Calculated properties

| Crystal | Symmetry | Case | measured | Theory | Remark | net spin moment [μB/atom] |
|---|---|---|---|---|---|---|
| NdGeSi | Cmcm, No. 63 | - | - | r2SCAN | - | 1.12 |
| Tb₂Ba₃O₅Cl₂ | I4/mmm, No. 139 | +2.4% biaxial strain in the (110) plane | - | r2SCAN | - | 1.00 |
| ZnMnSrSb | P4/nmm, No. 129 | - | - | HISS | not the ground state; doubtful: it relaxed to a cell whose proportions differ from the given one's by over 8% | 1.07 |
| URh2Si2 | I4/mmm | +3.6% biaxial strain in the (110) plane, other dimensions held | - | r2SCAN | - | 0.00 |
| Fe₅Si | P3̄m1, No. 164 | - | - | PBEsol+SOC | - | 1.69 |
| FeTe | P6₃/mmc, No. 194 | - | - | r2SCAN+SOC | - | 1.40 |
| NpS | Fm-3m | +0.8% biaxial strain in the (001) plane | - | HSE06 | doubtful: the cells may be in different spin or electronic states, so their differences needn't come from the stated change | 2.19 |
| Rh₂MnSO₈ | P2/m, No. 10 | - | - | OFR2 | - | 0.25 |
| NiPt | R3̄m, No. 166 | - | NiPt (disordered, Fm-3m): saturation moment per atom 0.25 μB (disordered, vibrating sample magnetometer) | PBEsol | - | 0.49 |
| CoTi₅ | P4/mmm, No. 123 | - | - | optB88-vdW | - | 0.03 |
| Ni₂PtFe₃ | P3m1, No. 156 | - | - | MS-PBEl | - | 1.66 |
| Ni₃CoRu₄ | Imm2, No. 44 | - | - | r2SCAN | - | 0.19 |
| VHf₂S₂Se₄ | P3m1, No. 156 | - | - | rev-vdW-DF2 | - | 0.12 |
| AlCo₂ | P6₃/mmc, No. 194 | - | - | PBEsol | - | 0.65 |
| AlPtCoNb | F4̄3m, No. 216 | - | - | BLYP | - | 0.35 |
| AlPt₂Cr | P4/mmm, No. 123 | - | - | v2-sregTM | - | 0.00 |
| Mn₂Co₂SrO₈ | R3̄, No. 148 | - | - | PBE+U | - | 0.00 |
| FeNb₂Ta₃ | Cmmm, No. 65 | spins alternating (001) planes | - | r2SCAN | - | 0.00 |
| CoIrRu | P3m1, No. 156 | at 4 GPa | - | optB88-vdW | - | 0.45 |
| Pd₂GdSi₂ | I4/mmm, No. 139 | - | - | HSE06 | - | 1.42 |
| NiCo₂ | P3̄m1, No. 164 | - | - | PBEsol | - | 1.29 |
| MnFe3Ga4 | P4/mmm | - | - | r2SCAN | - | 1.10 |
| MoBaSe₃ | P6₃/mmc, No. 194 | - | - | r2SCAN+SOC | - | 0.30 |
| SnCo₂Ni₅ | I4/mmm, No. 139 | - | - | HSE06 | - | 0.89 |